We ran HSE06 hybrid DFT on InYAl2N4 [P3m1] and found that its computed band gap is 2.43 eV.